## TiZrHfS₆, Cl_{S} center (next to 2 Hf and 1 Zr) in a sheet, 3.33% Cl
LDA results
total magnetization of the cell: 0.977 μ_B
maximum local spin moment: 0.238 μ_B

## PbCdK₂O₄ [P2/m], Pb_{Cd}⁰ center, 32-atom cell
r²SCAN results
computed largest gap near EF: 0.794 eV
computed ε(lowest unoccupied) − ε(highest occupied): 0.642 eV

## AuMn₂C [R3̄m], Li_{Au} center, 25% Li
PBEsol+DMFT results
largest paramagnetic-state d-shell local moment at long times: 2.509 μ_B
max. d-shell μ_inst: 2.957 μ_B

## Sn₂Ge₆S₄Te₃Se [Cm]
GGA-PBEsol results
heat of formation: -0.24 eV per atom

## MgCdZn2Te4 [Fmm2]
GGA-PBEsol results
volume: 30.6 Å3/atom

## Zn₄CdMg₂O₇ [R3m], V_{Zn}⁰ center (site 1 of 4), 42-atom cell
GGA-PBEsol results
remark: doubtful: the moment doesn't fit the electron count, so bands are partly filled on this k-mesh
total magnetization of the cell: 1.75 μ_B
maximum local spin moment: 0.341 μ_B

## RhPoAt [C2/m]
rVV10 results
heat of formation: -0.24 eV per atom

## BeLiAs [P6₃mc]
HISS results
computed Eg: 2.21 eV